compound  space group  system  method  density of states within about 0.2 eV of the Fermi level [states/eV per atom]
TiRuNiGa  P4mm  (110) surface, 6.5 Å film  PBEsol  0.490
orthorhombic Ni3Sn2 (100)  -  7.1 Å thick  PBEsol  0.769